DFT results

- a-In-Ga-O (cation ratio In:Ga = 1:2), Ga atom (bonded to 5 O; 2.54 Å from the defect) at an O vacancy (charge +2; the missing O was bonded to 2 In and 1 Ga; nearest metals Ga at 2.2 Å, In at 2.5 Å, Ga at 2.5 Å, In at 2.9 Å and In at 3.5 Å): HSE06 on r2SCAN geometries (remark: such values missed their lab check; a learned potential made the glass) quadrupole interaction constant C_Q of the ⁷¹Ga nucleus -21.4 MHz
- amorphous In-Ga oxide (In:Ga = 1:5), Ga atom (bonded to 4 O; 3.88 Å from the defect) at an O vacancy (charge 0; the missing O was bonded to 3 Ga; nearest metals Ga at 1.5 Å, Ga at 1.5 Å, Ga at 3.4 Å, Ga at 3.7 Å and Ga at 3.7 Å): HSE06 on r2SCAN geometries (remark: such values missed their lab check; a learned potential made the glass; includes a lasting rearrangement of the glass) quadrupole interaction constant C_Q of the ⁷¹Ga nucleus -21.3 MHz
- a-Ga-Zn-O (cation ratio Ga:Zn = 5:1), Ga atom (bonded to 4 O; 3.31 Å from the defect) at interstitial H (charge -1; as H on metal; nearest metals Ga at 1.5 Å, Zn at 2.0 Å, Ga at 3.0 Å, Ga at 3.3 Å and Ga at 3.3 Å): r2SCAN (remark: such values missed their lab check; a learned potential made the glass; usually not the lowest form at this charge; includes a lasting rearrangement of the glass) quadrupole interaction constant C_Q of the ⁷¹Ga nucleus -16.7 MHz, η (EFG) 0.76
- amorphous In-Ga oxide (In:Ga = 2:1), Ga atom (bonded to 5 O; 3.31 Å from the defect) at interstitial H (charge -1; as H on metal; nearest metals Ga at 1.7 Å, In at 2.2 Å, In at 2.8 Å, Ga at 2.9 Å and Ga at 3.1 Å): r2SCAN (remark: such values missed their lab check; a learned potential made the glass; the structure isn't a minimum in HSE06; usually not the lowest form at this charge) quadrupole interaction constant C_Q of the ⁷¹Ga nucleus -15.3 MHz, η (EFG) 0.36
- amorphous Ga-Zn oxide (Ga:Zn = 1:1), Ga atom (bonded to 5 O; 3.02 Å from the defect) at interstitial H (charge +1; as a hydroxyl; nearest metals Zn at 2.4 Å, Zn at 2.5 Å, Zn at 2.5 Å, Ga at 3.0 Å and Zn at 3.0 Å): LAK on r2SCAN geometries (remark: such values missed their lab check; a learned potential made the glass; the sign means little, as η is near 1) quadrupole interaction constant C_Q of the ⁷¹Ga nucleus 7.2 MHz
- a-In-Ga-O (cation ratio In:Ga = 1:1), Ga atom (bonded to 5 O at 1.83 to 2.13 Å), melt-quench model no. 6, without defects: r2SCAN with semicore states (remark: such values missed their lab check; a learned potential made the glass) quadrupole interaction constant C_Q of the ⁷¹Ga nucleus -14.2 MHz
- a-Ga-Zn-O (cation ratio Ga:Zn = 2:1), Ga atom (bonded to 5 O at 1.85 to 1.98 Å), melt-quench model no. 5, without defects: r2SCAN with semicore states (remark: such values missed their lab check; a learned potential made the glass) quadrupole interaction constant C_Q of the ⁷¹Ga nucleus 30.4 MHz
- amorphous In-Ga-Zn oxide (In:Ga:Zn = 1:4:1), Ga atom (bonded to 4 O; 3.90 Å from the defect) at an O vacancy holding two H (charge +2; as one H on metal and a hydroxyl; the missing O was bonded to 3 Ga and 1 Zn; nearest metals Ga at 1.8 Å, Ga at 2.0 Å, Ga at 2.4 Å, Zn at 2.7 Å and Ga at 3.5 Å): r2SCAN (remark: such values missed their lab check; a learned potential made the glass) quadrupole interaction constant C_Q of the ⁷¹Ga nucleus 7.6 MHz, η (EFG) 0.61
- amorphous In-Ga-Zn oxide (In:Ga:Zn = 2:3:1), Ga atom (bonded to 4 O; 3.39 Å from the defect) at interstitial H (charge -1; as a hydroxyl; nearest metals Ga at 2.5 Å, In at 2.6 Å, In at 2.7 Å, In at 3.0 Å and In at 3.2 Å): r2SCAN (remark: such values missed their lab check; a learned potential made the glass; it may ionize in a larger cell; metals trap two of the electrons, and in HSE06 such forms are almost never as stable as charge +1) quadrupole interaction constant C_Q of the ⁷¹Ga nucleus -18.4 MHz, η (EFG) 0.27
- amorphous form of Ga₂O₃, Ga atom (bonded to 5 O; 3.82 Å from the defect) at interstitial H (charge -1; as H on metal; nearest metals Ga at 1.6 Å, Ga at 2.5 Å, Ga at 3.0 Å, Ga at 3.2 Å and Ga at 3.3 Å): r2SCAN (remark: such values missed their lab check; a learned potential made the glass; usually not the lowest form at this charge; includes a lasting rearrangement of the glass) quadrupole interaction constant C_Q of the ⁷¹Ga nucleus 11.5 MHz, η (EFG) 0.62
- amorphous In-Ga-Zn oxide (In:Ga:Zn = 1:2:1), Ga atom (bonded to 4 O; 2.37 Å from the defect) at interstitial H (charge -1; as a hydroxyl; nearest metals Ga at 2.4 Å, Ga at 2.5 Å, In at 3.1 Å, Ga at 3.3 Å and Ga at 3.3 Å): r2SCAN (remark: such values missed their lab check; a learned potential made the glass; metals trap two of the electrons, and in HSE06 such forms are almost never as stable as charge +1; includes a lasting rearrangement of the glass) quadrupole interaction constant C_Q of the ⁷¹Ga nucleus -8.5 MHz, η (EFG) 0.48